[r2SCAN+rVV10 with HSE06 band edges] rhombohedral ordered CdTe0.75Se0.25 in #160, Cd-site vacancy (V(Cd)), 3a (0, 0, 0.49), allowed μi giving the lowest defect ΔHf: defect formation energy ΔHD,q (q = -2, EF = EV) = 2.52 eV
[hybrid DFT (HSE06)] rock-salt strontium sulfide, O replacing S (O(S)): (+2/0) CTL above the VBM = 0.24 eV, (+2/0) CTL below the CBM = 3.21 eV
[hybrid DFT (HSE06)] rhombohedral GST124 in #160, Ga replacing Ge (Ga(Ge)): acceptor ionization energy (0/-1) = 0.00 eV, (0/-1) CTL below the CBM = 0.40 eV
[r2SCAN with HSE06 band edges] rhombohedral Bi6O8S in #148, O-site vacancy (V(O)), Wyckoff site 6c, atomic coordinates 0, 0, 0.4 (remark: further charges may be stable; The perfect crystal gains by a distortion that a defect or a carrier set off in another calculation, so it is probably unstable at 0 K, and these numbers are for the undistorted form): (+2/0) CTL above the VBM = 2.37 eV, (+2/0) CTL below the CBM = 0.53 eV
[DD-RSH-CAM] β-dipotassium carbonate, O-site vacancy (V(O)), crystallographic site 8f, atomic coordinates (0.17, 0.4, 0.69) (remark: further charges may be stable): (+2/+1) CTL above the VBM = 3.27 eV, (+2/+1) CTL below the CBM = 5.72 eV, (+1/0) CTL above the VBM = 4.68 eV, donor ionization energy (+1/0) = 4.31 eV
[r2SCAN+rVV10 with HSE06 band edges] C7H10Al3FNO12P3 in P-1, P vacancy, site 2i at 0.35 0.83 0.86: (+2/+1) CTL above the VBM = 0.84 eV, (+2/+1) CTL below the CBM = 4.35 eV, (+1/0) CTL above the VBM = 2.55 eV, donor ionization energy (+1/0) = 2.63 eV, acceptor ionization energy (0/-1) = 3.57 eV, (0/-1) CTL below the CBM = 1.62 eV
[DFT (r2SCAN)] tetragonal Sr2Ti2O5 (101) surface in #123, outermost layer a half layer of Sr, subsurface TiO: directionally averaged tensile surface stress = 0.9 N/m
[hybrid DFT (HSE06)] gallium nitride, C replacing N (C(N)): (+1/0) CTL above the VBM = 0.24 eV, donor ionization energy (+1/0) = 2.96 eV, acceptor ionization energy (0/-1) = 0.85 eV, (0/-1) CTL below the CBM = 2.35 eV [experiment: GaN (P63mc): defect level above the valence band = 0.29 eV (film, for C, donor level of C on N site, p-type, DLTS), defect level below the conduction band = 3.28 eV (for C, acceptor, C on N site related, n-type GaN, DLOS); GaN (wurtzite, P63mc): defect level above the valence band = 0.89 eV (for C, acceptor, on N site)]
[r2SCAN+rVV10] rhombohedral GeSbTe3 (0001) surface in #148, outermost layer 3 Te, subsurface Ge: out-of-plane displacement of outer tellurium atoms (positive away from the slab centre) = 0.01 Å
[DFT (r2SCAN)] tetragonal ordered BeTe0.75Se0.25 (001) surface in #115, outermost layer a half layer of Be, subsurface Se, from the bulk band edges: IP = 5.41 eV
[r2SCAN+rVV10] orthorhombic BiSbS3 (100) surface in #62, outermost layer S, subsurface Sb, from the bulk band edges: electron affinity χ = 4.40 eV
[DFT (r2SCAN)] triclinic Ni7PdSi8 in #2, neutral Si-site vacancy (V(Si)), 2i site at (0.21, 0.62, 0.13), Si-rich conditions: formation energy before relaxation = 1.55 eV, Δμ_tot = 0.0 Bohr magnetons
[hybrid DFT (HSE06)] InGaZnO4 in P2/m, Ga on Zn's site next to a vacancy of Zn, an ordered alloy: association energy for Fermi energy at mid-gap (positive means attraction) = 0.89 eV, association energy for Fermi energy at the conduction band edge (positive means attraction) = 0.89 eV
[hybrid DFT (HSE06)] β-gallium(III) oxide in #12, complex of F replacing O and a Ga-site vacancy (F(O)–V(Ga)) (remark: v_Ga can rearrange into a lower defect): association energy for F(O)⁺¹ + V(Ga)⁰ → (F(O)–V(Ga))⁺¹ (positive means attraction) = 0.80 eV, association energy for F(O)⁺¹ + V(Ga)⁻¹ → (F(O)–V(Ga))⁰ (positive means attraction) = 1.20 eV, association energy for F(O)⁺¹ + V(Ga)⁻³ → (F(O)–V(Ga))⁻² (positive means attraction) = 2.12 eV
[DFT (r2SCAN)] ruthenium, dilute Se dopant (remark: it replaces Ru): ΔH_sol (elemental solute reference) = 1.98 eV, solution energy at the solubility limit = 2.77 eV, misfit volume ΔV = 2.6 Å³ per solute atom, strongest impurity–vacancy binding energy (vacancy on a neighbouring site) = 0.90 eV
[hybrid DFT (HSE06)] CsAgCl2 in Cmcm, interstitial H: (+1/-1) CTL above the VBM = 2.12 eV, (+1/-1) CTL below the CBM = 1.67 eV
[DD-RSH-CAM] orthorhombic C2H6O2 in #19, F replacing O (F(O)), 4a site at (0.23, 0.51, 0.65): (+1/-1) CTL above the VBM = 5.35 eV, (+1/-1) CTL below the CBM = 5.14 eV
[DFT (r2SCAN)] cubic Mg3Mo2Al18 (100) surface in #227, outermost layer 2 Al, subsurface 4 Al (out of MgAl4) and 2 Al: work function Φ = 4.57 eV
[r2SCAN+U] cubic CaMo2O4 in #227: hull distance = 34 meV atom⁻¹, calculated density = 5.15 g/cm3
[hybrid DFT (HSE06)] tetradymite-type Sb2Te2Se in R-3m, (0001) surface, ending in Te over Sb, from the bulk band edges: electron affinity χ = 4.38 eV
[r2SCAN with HSE06 band edges] orthorhombic Mg8B5N10I in #74, I-site vacancy (V(I)): number of unpaired electrons in the +1 charge state = 0.00, number of unpaired electrons in the 0 charge state = 1, number of unpaired electrons in the -1 charge state = 0.00
[DFT (r2SCAN)] C54 TiSi2 in Fddd, dilute W solute (remark: it replaces Ti; with a chemical potential of -1.59 eV for the replaced atom): ΔH_sol (elemental solute reference) = -1.04 eV
[r2SCAN+U] Ca2MnAl2Si3O12(OH) in P21/m, (10-1) surface, ending in half a plane of Al over O: site-projected magnetic moment of the outermost Mn atoms = 3.30 Bohr magnetons
[r2SCAN+rVV10 with HSE06 band edges] cinnabar-type mercury selenide, Se-site vacancy (V(Se)), growth conditions giving the lowest defect formation energy (remark: further charges may be stable): defect formation energy E^f for a mid-gap Fermi level = 0.81 eV